As$_{3}$GeTi$_{2}$ (P$\bar{4}$m2, #115), on the lattice of Hf2GeAs3 by DFT-PBEsol → mean density of states in a window of roughly ±0.2 eV centred on E$_{F}$ 0.432 states/eV per atom
Pt$_{2}$SSe$_{4}$TeW (Cm, #8) by DFT-PBEsol → mean density of states in a window of roughly ±0.2 eV centred on E$_{F}$ 0.439 states/eV per atom